First-principles data

tetragonal GaZn$_{2}$AgS$_{4}$ (100) (I$\bar{4}$2m) (thickness t = 5.5 Å) was studied in HSE06, where its surface energy σ equals 0.67 J/m².